{"formula": "InGaZnO4 (amorphous)", "case": "Zn atom (bonded to 3 O; to 4 O without the defect; 2.28 Å from the defect) at an O vacancy (charge 0; the missing O was bonded to 2 Ga and 2 Zn; nearest metals Ga at 1.4 Å, Zn at 1.6 Å, Zn at 2.3 Å, Ga at 2.4 Å and Zn at 3.5 Å)", "xc": "LAK on r2SCAN geometries", "remark": "such values missed their lab check; a learned potential made the glass", "quadrupole coupling C_Q of ⁶⁷Zn [MHz]": 49.9}